First-principles data

Task: estimate the GAM result for Ga1 Rh1 Sr2 (R3m).
Answer: heat of formation -0.23 eV/atom

Task: estimate the LDA result for Au1 Cl1 S1 (P-1).
Answer: heat of formation -0.26 eV/atom

Task: estimate the PET-OMAD-S (machine-learned potential) result for Ge3Pb5 (P-43m).
Answer: heat of formation 0.28 eV/atom

Task: estimate the r2SCAN+rVV10 result for Ni1 P4 Rh3 Ru4 (P-43m).
Answer: heat of formation -0.57 eV/atom

Task: estimate the WC result for ordered InP0.25As0.25Sb0.5 (P-4m2).
Answer: heat of formation -0.10 eV/atom

Task: estimate the MACE-MPA-0 (machine-learned potential) result for Al2 Hf1 Mg1 O6 (R3).
Answer: heat of formation -3.20 eV/atom

Q: What does r²SCAN give for NaBeSb (P63/mmc)?
A: The heat of formation is -0.30 eV/atom.

Q: What does rSCAN give for Al1 In2 P3 (C2221) (remark: doubtful: it includes the strain energy of another functional's geometry)?
A: The heat of formation is -0.50 eV/atom.

Task: estimate the TPSS result for Al4 Co1 Cu1 Ir2 (C222) (remark: doubtful: it includes the strain energy of another functional's geometry).
Answer: heat of formation -0.60 eV/atom

Q: What does vdW-DF2 give for Hf2ZrGa3Al6 (Fmmm) (remark: doubtful: it includes the strain energy of another functional's geometry)?
A: The heat of formation is -0.31 eV/atom.

Task: estimate the HSE result for BaSr2Mn2O8 (R3m).
Answer: heat of formation -2.18 eV/atom

Task: estimate the r2SCAN+D3(BJ) result for Be2 S1 Se4 Zn3 (R3m) (remark: doubtful: it includes the strain energy of another functional's geometry).
Answer: heat of formation -0.87 eV/atom

Task: estimate the LDA result for A15 Mo3Sn.
Answer: heat of formation -0.01 eV/atom

Task: estimate the LDA result for Hf2 S6 Si1 (P-31m) (remark: doubtful: it includes the strain energy of another functional's geometry).
Answer: heat of formation -1.30 eV/atom

Task: estimate the HSE result for Al4 Mo1 Ru5 (P4/mmm) (remark: doubtful: it includes the strain energy of another functional's geometry).
Answer: heat of formation -0.69 eV/atom

Q: What does MACE-MPA-0 (machine-learned potential) give for ordered In0.75Ga0.25P0.75As0.25 (Amm2)?
A: The heat of formation is -0.27 eV/atom.

Q: What does r2SCAN+D3(BJ)-ATM give for ordered Sn0.5Si2.5N4 (Pm) (remark: doubtful: it includes the strain energy of another functional's geometry)?
A: The heat of formation is -0.98 eV/atom.

Task: estimate the GGA-PBEsol result for Ga2PSb (R3m).
Answer: heat of formation -0.19 eV/atom

Q: What does mBEEF give for Ir1 Si1 V1 (F-43m)?
A: The heat of formation is -0.68 eV/atom.

Task: estimate the GGA-PBEsol result for Ba3Sc2O6 (I4/mmm).
Answer: heat of formation -3.14 eV/atom

Task: estimate the TM result for HfRuI6 (P-31m) (remark: doubtful: it includes the strain energy of another functional's geometry).
Answer: heat of formation -0.86 eV/atom

Q: What does LDA give for ordered PbS0.2Se0.4Te0.4 (R3m) (remark: doubtful: it includes the strain energy of another functional's geometry)?
A: The heat of formation is -0.47 eV/atom.

Task: estimate the HSE result for YGaF6 (Fm-3m) (remark: doubtful: it includes the strain energy of another functional's geometry).
Answer: heat of formation -3.58 eV/atom

Task: estimate the BEEF-vdW result for Cu3Au-type Pt3Pb.
Answer: heat of formation -0.10 eV/atom

Q: What does LDA give for Se3 Ta1 Te1 W1 (P3m1)?
A: The heat of formation is -0.54 eV/atom.

Q: What does PBEsol+D3(BJ) give for Cd1 Mg5 Te6 (Pm)?
A: The heat of formation is -0.66 eV/atom.

Task: estimate the LDA result for ordered In0.8Ga0.2P0.4Sb0.6 (R3m).
Answer: heat of formation -0.12 eV/atom

Q: What does PET-OMat-S (machine-learned potential) give for Si2 Ti2 V1 (P4/mbm)?
A: The heat of formation is -0.71 eV/atom.

Task: estimate the LDA result for S7 Se3 Sn3 Zr2 (P3m1) (remark: doubtful: it includes the strain energy of another functional's geometry).
Answer: heat of formation -0.87 eV/atom

Q: What does GGA-PBEsol give for Au1 Bi1 Cs1 Rb1 (Ama2)?
A: The heat of formation is -0.40 eV/atom.

Q: What does OFR2 give for Al1 Ga2 Ge1 (P4/mmm)?
A: The heat of formation is 0.18 eV/atom.

Task: estimate the PBEsol+D3 result for Al1 Hg1 Sb1 Te1 (R3m) (remark: doubtful: it includes the strain energy of another functional's geometry).
Answer: heat of formation -0.12 eV/atom